First-principles data

## monoclinic nickel(II) tungstate, Na_W defect, sublattice concentration 1/4
r2SCAN+rVV10 results
remark: not the ground state
total spin magnetic moment of the cell: 5 Bohr magnetons
maximum spin magnetic moment on a single atom: 0.989 Bohr magnetons

## CdHgSSe (space group Pmn2₁), (100) slab, d_slab = 10.6 Å
HSE06 results
calculated VBM–CBM gap: 1.84 eV

## Hf3Zr5N8 (space group P3m1)
PET-MAD-S 1.6 (machine-learned potential) results
c44: 146.3 GPa
Poisson's ratio from the Hill-averaged bulk and shear moduli: 0.202

## TaMnB₄ (space group P6/mmm)
LDA results
near-Fermi-level density of states (DOS, window half-width ≈ 0.4 eV): 0.338 states/eV per atom
maximum spin magnetic moment on a single atom: 2.108 Bohr magnetons